First-principles data

When Co5Ir2 (C2/m) is calculated with r2SCAN, the net moment is 1.58 μB per atom.

We ran LDA on LiHfPd$_{2}$ (Fm$\bar{3}$m) and found that its density of states within about 0.2 eV of the Fermi level is 0.594 states/eV per atom, its mean Fermi velocity is 5.957 10⁵ m/s, its elastic constant C11 is 139.9 GPa, its elastic constant C12 is 144.8 GPa and its elastic constant C44 is 36.21 GPa.